First-principles data

| Compound | Space group | Case | Method | Remark | Electron effective mass [m_0] |
|---|---|---|---|---|---|
| ScHSSe | Cmc2_1, No. 36 | (010) plane strained biaxially by +3% | rev-vdW-DF2 | - | 0.93 |
| Mg6S3Se2Te | R3m, No. 160 | - | PBEsol | - | 0.22 |
| MgTaVO6 | Cm, No. 8 | - | mBJ | doubtful | 2.77 |
| borazine (BNH2) | - | 1 GPa | LDA | - | 1.43 |
| 4H-GeC | - | uniaxial strain ε = -4.5% along [0001] | GFN1-xTB (tight binding) | - | 0.37 |
| Li4Cl2IBr | I-4 | - | LDA | - | 0.43 |
| RbNa2Cu3P2 | R-3m | - | TASK | - | 0.23 |
| K3Ca2F7 | I4/mmm, No. 139 | - | r2SCAN | - | 0.58 |
| C7H7NO2Te4 | P2_1/c, No. 14 | - | PBEsol+D3(BJ) | - | 3.59 |
| AuAlSiSe4 | I-4, No. 82 | - | LDA | - | 0.16 |
| Mg2AsBiO6 | R3, No. 146 | - | HSEsol | - | 0.70 |
| NbI5 | P-1, No. 2 | - | HSE06+D3(BJ) | - | 1.49 |
| ordered In0.4Al0.2Ga0.4P0.8As0.2 | Cm, No. 8 | uniaxial strain ε = -2.4% along [100] | PBEsol | - | 0.10 |
| InGaMgO4 | R3m, No. 160 | (0001) plane strained biaxially by +0.8% | revTPSS | - | 0.23 |
| Pb2SnO4 | I4/mmm | at 3 GPa | mBJ | - | 0.48 |
| C2N2S2Se | Pnma, No. 62 | (001) plane strained biaxially by +1.2% | rVV10 | - | 0.77 |